| Formula | System | Theory | Remark | C 1s BE (vs. E<sub>F</sub>, one-point calibration to experiment) [eV] |
|---|---|---|---|---|
| clean Cu(111) | C atom (bonded to 3 H and C) of intact adsorbed MeCHO, coverage 1.14 per nm² | r2SCAN ΔSCF on r2SCAN+rVV10 geometries | the hole is probably overscreened in this small cell; a charge-transfer final state, so the main line may lie higher | 286.03 |